Computed values

Calculations on an interstitial Cr atom (Crᵢ) in As₂Se₃ (arsenic triselenide) in C2/m, #12 with r2SCAN+rVV10 with HSE06 band edges (remark: a lower state may be missing; a further charge may be stable; a charge may not be stable; this method missed its lab check) yield a lowest stable defect charge state of -1 e.
Calculations on Ru on Cd's site in wurtzite CdSe in P63mc with DD-RSH-CAM yield a lowest stable defect charge state of 0.00 e.
With hybrid DFT (HSE06), we obtain for an In atom occupying a Si lattice site (In_Si) in Si₂CN₄ (silicon carbodiimide nitride) in Aea2, #41 (remark: the carriers may be the host's own; a charge may not be stable; a further charge may be stable; not checked against measurements) a lowest stable defect charge state of -3 e.
Calculations on a Sn atom occupying an Y lattice site (Sn_Y) in orthorhombic yttrium fluoride with hybrid DFT (HSE06) (remark: the carriers may be the host's own; a charge may not be stable; this method missed its lab check) yield a lowest stable defect charge state of -3 e.
With r2SCAN with HSE06 band edges, we obtain for Ti on Si's site in α-Si3N4 in P31c (on the 6c site with 4 N neighbours at a mean 1.74 Å) (remark: the carriers may be the host's own; a charge may not be stable; this method missed its lab check) a lowest stable defect charge state of -2 e.
With hybrid DFT (HSE06), we obtain for a Pb atom occupying a W lattice site (Pb_W) in 2H-tungsten disulfide in P6₃/mmc, #194 a lowest stable defect charge state of -2 e.
With r2SCAN with HSE06 band edges, we obtain for interstitial Zn in Dy2O3 in Ia-3 (remark: a lower state may be missing; a charge may not be stable) a lowest stable defect charge state of -2 e.
With r2SCAN with HSE06 band edges, we obtain for an interstitial As atom (Asᵢ) in α-gallium oxide in R3̄c, #167 (remark: a lower state may be missing) a lowest stable defect charge state of 0.00 e.
With hybrid DFT (HSE06), we obtain for an interstitial W atom (Wᵢ) in wurtzite aluminum nitride (remark: a lower state may be missing; a further charge may be stable; this method missed its lab check) a lowest stable defect charge state of 0.00 e.
Calculations on an interstitial Pd atom (Pdᵢ) in alpha-alumina with DD-RSH-CAM (remark: a further charge may be stable; a lower state may be missing; this method missed its lab check) yield a lowest stable defect charge state of -2 e.
Calculations on interstitial Cu in tetragonal PbTiO3 in P4mm with hybrid DFT (HSE06) (remark: a lower state may be missing; a further charge may be stable; this method missed its lab check) yield a lowest stable defect charge state of 0.00 e.
With DD-RSH-CAM, we obtain for an interstitial N atom (Nᵢ) in rhombohedral yttrium oxyfluoride in R3̄m, #166 (remark: a lower state may be missing; the guest may have taken a host atom's site; a further charge may be stable; this method missed its lab check) a lowest stable defect charge state of -3 e.